Computed values

| Formula | Symmetry | System | Functional | Result |
|---|---|---|---|---|
| WP2 | C2/m | - | GGA-PBEsol | shortest distance between two atoms 2.187 Å |
| ordered AlP0.5As0.5 | #160 | (11-20) surface, 5.9-Å-thick slab | GGA-PBEsol | surface energy 0.94 J/m2 |